Computed values

crystal & space group & functional & result \\
\hline
Cu3Al5 & No. 10 & r2SCAN & calculated density 4.830 g/cm³; mean nearest-neighbour distance 2.558 angstrom; cell length a 6.289 angstrom; cell length b 2.857 angstrom; lattice constant c 6.573 angstrom; β (conventional cell) 108.7 ° \\
ordered Si0.25Ge0.75S2 & No. 1 & r²SCAN+D3(BJ) & calculated density 2.906 g/cm³; mean nearest-neighbour distance 2.183 angstrom; cell length a 5.942 angstrom; cell length b 6.143 angstrom; lattice constant c 8.053 angstrom; mean interatomic distance between silicon and its 4 nearest neighbouring atoms 2.135 angstrom \\
Ag3TaS3Se & R3m & r2SCAN & calculated density 4.937 g/cm³; mean nearest-neighbour distance 2.420 angstrom; cell length a 8.755 angstrom; lattice constant c 10.33 angstrom; mean distance between the tantalum site and the 4 closest atoms 2.362 angstrom \\
AlSbSiS & No. 156 & r²SCAN+D3(BJ) & calculated density 3.414 g/cm³; mean nearest-neighbour distance 2.422 angstrom; cell length a 3.812 angstrom; lattice constant c 8.073 angstrom; mean distance between the antimony site and the 3 closest atoms 2.546 angstrom \\
PbGe & No. 186 & r2SCAN & calculated density 7.286 g/cm³; mean nearest-neighbour distance 2.739 angstrom; cell length a 4.480 angstrom; lattice constant c 14.68 angstrom; mean distance between the lead site and the 4 closest atoms 2.746 angstrom \\
Mg2Sc6BO & No. 225 & PBEsol & calculated density 2.984 g/cm³; mean nearest-neighbour distance 2.466 angstrom; cell length a 9.159 angstrom; mean distance between the boron site and the 6 closest atoms 2.312 angstrom \\
Li2ZnBr2Cl2 & No. 35 & r2SCAN & calculated density 2.939 g/cm³; mean nearest-neighbour distance 2.348 angstrom; cell length a 7.993 angstrom; cell length b 8.257 angstrom; lattice constant c 5.307 angstrom; mean interatomic distance between bromine and its 3 nearest neighbouring atoms 2.500 angstrom \\
ZrNbW2N2 & No. 38 & r2SCAN & calculated density 11.86 g/cm³; mean nearest-neighbour distance 2.073 angstrom; cell length a 3.037 angstrom; cell length b 6.986 angstrom; lattice constant c 7.654 angstrom; mean distance between the niobium site and the 3 closest atoms 2.171 angstrom \\